Computed values

Task: estimate the r2SCAN result for Ta2TiW3Mo10 [Pmmm, #47].
Answer: E_form -0.11 eV atom⁻¹

Q: What does PET-OMat-S (machine-learned potential) give for Bi substituting for Y in YB4 [P4/mbm] (1 in 8)?
A: The ΔE_sub is 5.48 eV.